Simulation summary

* zinc on the silicon site near the interface of a-SiO₂ on a-InGaZnO₄, 5.7 Å into the amorphous SiO2 from interface 2, at a site bonded to 4 O, Fermi level at the VBM of amorphous InGaZnO4, against hcp Zn and Si: HSE06 (remark: one site in one model; a hybrid's energy for a metal is a doubtful reference; not checked against measurements) defect formation energy in charge state 0 8.86 eV, defect formation energy in charge state -1 10.91 eV
* Ir(cod) adsorbed on Ir(100), cod: 1,5-cyclooctadiene: optB88-vdW//rev-vdW-DF2 (remark: the same calculation in rev-vdW-DF2 missed its lab check) E_f [reference phases: Ir(s), CH₄(g), H₂(g)] 5.64 eV
* aluminum on the gallium site near the interface of a-Al₂O₃ on a-InGaZnO₄, 0.3 Å into the amorphous InGaZnO4 from interface 2, at a site bonded to 5 O, Fermi level at the VBM of amorphous InGaZnO4, against fcc Al and α-Ga: r²SCAN (remark: one site in one model; not converged with the cell's size; not checked against measurements) defect formation energy in charge state +2 -3.70 eV
* an N vacancy near the interface of Al2O3 on Al0.25Ga0.75N(0001), 0.9 Å into the Al0.25Ga0.75N from interface 2, the N face, (000-1), of Al0.25Ga0.75N against Al2O3, at a site bonded to 1 Al + 3 Ga, Fermi level at the VBM of Al0.25Ga0.75N, against N2 molecules: HSE06 (remark: one site in one model; the defect moves or rebonds away from this site; includes a wider rearrangement of the stack; not converged with the cell's size; not checked against measurements) defect formation energy in charge state +3 -2.56 eV
* phosphorus vacancy near the interface of HfO₂ with the In-terminated (001) surface of InP, 8.0 Å into the InP from interface 1, the upper cation-terminated (001) face of InP against HfO2, at a site bonded to 4 In, Fermi level at the VBM of InP, against black P: r²SCAN (remark: one site in one model; not checked against measurements) defect formation energy in charge state 0 2.86 eV, defect formation energy in charge state -1 3.54 eV
* interstitial oxygen near the interface between amorphous HfO₂ and the underlying amorphous InGaZnO₄, 0.7 Å into the amorphous InGaZnO4 from interface 1, bonded to 1 In + 1 O at charge +1, bonded to 1 Ga + 1 In + 1 Zn at charge -2, Fermi level at the VBM of amorphous InGaZnO4, against O2 molecules: HSE06 (remark: one site in one model; the defect moves or rebonds away from this site; its depth differs with its charge; not checked against measurements) defect formation energy in charge state -1 3.64 eV
* extra oxygen atom in an interstitial position near the boundary between Al₂O₃ (amorphous) and MoS₂ (monolayer), 2.1 Å into the amorphous Al2O3 from interface 1, bonded to 1 Al + 1 O at charge +2, bonded to 2 Al + 1 H at charge -2, Fermi level at the VBM of monolayer MoS2, against O2 molecules: HSE06+D3(BJ) (remark: one site in one model; includes a wider rearrangement of the stack; not converged with the cell's size; an unsure charge correction; not checked against measurements) defect formation energy in charge state +2 0.13 eV
* oxygen vacancy near the GeO₂/Ge(001) interface, d = 0.9 Å into a-GeO₂ from interface 2, 2 Ge nearest neighbors, E_F − E_V(Ge) = 0, O₂-molecule chemical potential: HISS (remark: one site in one model; not checked against measurements) defect formation energy in charge state +2 5.11 eV, defect formation energy in charge state +1 5.15 eV, defect formation energy in charge state 0 3.38 eV, defect formation energy in charge state -1 5.80 eV, defect formation energy in charge state -2 6.77 eV
* interstitial O near the interface of SiO2 on Si(001) (model 3), 2.4 Å into the amorphous SiO2 from interface 1, bonded to 2 Si at charge 0, bonded to 2 Si at charge -2, Fermi level at the VBM of Si, against O2 molecules: r²SCAN (remark: one site in one model; its depth differs with its charge; not checked against measurements) defect formation energy in charge state -2 1.93 eV
* SiHCl₂ adsorbed on silicon-terminated IrSi(011) (lattice axes b < a < c) with a precoverage of 5.1 F per nm², supercell area of 1.57 nm²: rev-vdW-DF2 (remark: this method missed its lab check on clean surfaces) formation energy taking HCl(g), SiH₄(g) and H₂(g) as reference states -2.95 eV
* cyclo[CH(SiI₂)CHCHCHCH]* on Mo/Si-terminated MoSi₂ (110) (tetragonal phase): r²SCAN+rVV10//rev-vdW-DF2 (remark: the same calculation in rev-vdW-DF2 missed its lab check; some starts fell apart, so it may be short-lived) reaction energy of formation from gaseous HI, SiH₄, CH₄ and H₂ 1.76 eV
* silicon vacancy close to the Si(001)/Si₂N₂O interface, on the Si side, 5.0 Å from interface 2, site with 4 Si nearest neighbors, Fermi level at the Si valence band maximum, Si reservoir: HSE06 (remark: one site in one model; a nearby site is lower; a lower state of another sort isn't counted; not checked against measurements) defect formation energy in charge state -1 4.18 eV
* CF₂C(O)CHC(CF)O on the θ-CuAl₂(101) surface terminated by Al and Cu: RPBE//rev-vdW-DF2 (remark: the same calculation in rev-vdW-DF2 missed its lab check) reaction energy of formation from gaseous H₂O, CH₄, HF and H₂ 10.73 eV
* O vacancy near the interface of HfO₂/SiO₂ on the Si(001) substrate, 0.4 Å into the amorphous SiO2 from interface 3, the second interface of SiO2 with HfO2, at a site bonded to 2 Hf + 1 Si, Fermi level at the VBM of Si, against O2 molecules: HISS (remark: one site in one model; not converged with the cell's size; not checked against measurements) defect formation energy in charge state +2 5.99 eV
* interstitial O near the interface of amorphous ZrO2 on amorphous SiO2, 0.8 Å into the amorphous ZrO2 from interface 1, bonded to 2 O at charge +2, bonded to 3 Zr at charge -2, Fermi level at the VBM of amorphous ZrO2, against O2 molecules: r²SCAN (remark: one site in one model; its depth differs with its charge; not checked against measurements) defect formation energy in charge state +1 0.46 eV
* an O vacancy in amorphous In-Ga-Sn-Zn oxide (In:Ga:Sn:Zn = 2:1:1:2), mean over sites, Fermi level at the conduction band minimum, against ½O2: DD-PBE0 (remark: a learned potential made the glass; not checked against measurements) formation energy in charge state +2 3.46 eV